Computed values

1. ordered Mg$_{0.75}$Zn$_{0.25}$Se (Amm2): vdW-DF2 theoretical band gap 1.6 eV
2. zinc blende Si$_{0.5}$Ge$_{0.5}$, [001]–[110] shear strain: +3%: GLLB-SC theoretical band gap 0.7 eV; vs experimental value: Si0.5Ge0.5 (alloy, amorphous): optical gap 1.43 eV (film, hydrogenated a-Si,Ge:H, about 50 at.% Ge, magnetron sputtered, Tauc plot)
3. Fe3Al (Fm-3m): r2SCAN+SOC theoretical band gap 0.0 eV; vs experimental value: band gap 0 eV (metallic, no gap)
4. AgScSe$_{2}$ (C2/m): vdW-DF theoretical band gap 1.3 eV